{"formula": "Ba2 Cu1 Li1 Se6 Y2", "sg": "Pm, No. 6", "xc": "PET-OMAD-S (machine-learned potential)", "E_form [eV atom⁻¹]": -1.71}
{"formula": "chromium diphosphide (1 0 0)", "sg": "C2/m, No. 12", "case": "t_film = 10.6 Å", "xc": "r²SCAN", "computed energy band gap [eV]": 0.00}
{"formula": "Ga2 O7 Si2 (0 1 0)", "sg": "P21/c, No. 14", "case": "t_film = 14.1 Å", "xc": "SevenNet-l3i5 (machine-learned potential)", "E_surf [J m-2]": 1.07}
{"formula": "Co1 Ir3 La18 Ni2", "sg": "P-1, No. 2", "xc": "PBEsol", "E_form [eV atom⁻¹]": -0.19}
{"formula": "Ti2RhSi2", "sg": "C2/m", "case": "(100) surface, 8.6 Å film", "xc": "HSE06", "workfunction [eV]": 4.07}
{"formula": "Ni2 Sn1 Y5", "sg": "Fmmm, No. 69", "case": "neutral tin vacancy (V(Sn)), supercell size: 32 atoms", "xc": "LDA", "electronic DOS in a window of about ±0.4 eV centered on the Fermi energy [states/eV per atom]": 1.084}
{"formula": "Fe2 Ni5 (1 0 0)", "sg": "C2/c, No. 15", "case": "t_film = 10.9 Å", "xc": "LDA", "computed energy band gap [eV]": 0.00}
{"formula": "T′-phase lanthanum cuprate", "case": "antimony at the copper position (Sb(Cu)), 1 out of 5", "xc": "HSE06", "remark": "doubtful: the average over energy may be far from the value at the Fermi level itself, and can even change the other way", "electronic DOS in a window of about ±0.4 eV centered on the Fermi energy [states/eV per atom]": 0.081}
{"formula": "cuprous oxide (1 0 1)", "sg": "P43212, No. 96", "case": "t_film = 10.5 Å", "xc": "vdW-DF2", "remark": "doubtful: the cells may differ in a second way, such as a distortion that only some of them made, so their differences needn't come from the stated change", "E_vac − E_VBM [eV]": 5.40, "observed": "Cu2O (Pn-3m): ionisation energy 5.15 eV (photoemission threshold)"}
{"formula": "Ca1 La1 Si2 (0 0 1)", "sg": "Cmcm, No. 63", "case": "t_film = 9.8 Å", "xc": "PBEsol", "E_surf [J m-2]": 1.13}
{"formula": "Br4 Cl1 Cs2 Hf1 I1", "sg": "I4mm, No. 107", "xc": "evGW0@r²SCAN", "computed energy band gap [eV]": 5.58}
{"formula": "P2 Y1 Zr1 (10-10)", "sg": "R-3m, No. 166", "case": "t_film = 7.7 Å", "xc": "rMS-RPBEl", "remark": "doubtful: it includes the strain energy of another functional's geometry", "E_surf [J m-2]": 1.83}
{"formula": "Zr2IrPtCu2Al2", "sg": "P-4m2", "xc": "r²SCAN", "electronic DOS in a window of about ±0.4 eV centered on the Fermi energy [states/eV per atom]": 0.467}
{"formula": "Co5 Ga2 Mn1", "sg": "I4/mmm, No. 139", "xc": "PBEsol", "electronic DOS in a window of about ±0.2 eV centered on the Fermi energy [states/eV per atom]": 0.812, "electron spin polarization in an energy window around EF [%]": -37.97, "Hill shear modulus [GPa]": 85.42, "Hill Young's modulus EH [GPa]": 225.0, "C11 [GPa]": 358.2, "C12 [GPa]": 80.73}
{"formula": "NbNi2", "sg": "P63/mmc", "case": "(10-10) surface, 8.2 Å film", "xc": "r²SCAN", "average distance from each atom to its closest neighbor [Å]": 2.448, "height difference between the highest and lowest nuclei in the film [Å]": 7.000, "minimum interatomic distance [Å]": 2.277}
{"formula": "Cd3 Pb1 Se1 Te3", "sg": "Pmm2, No. 25", "case": "neutral selenium-on-tellurium antisite defect (Se(Te)) (next to 3 Cd and 1 Pb), 32 atoms per supercell, pure elements as reference", "xc": "r²SCAN+SOC", "remark": "doubtful: it includes the strain energy of another functional's geometry", "formation energy E_f [eV]": -0.35}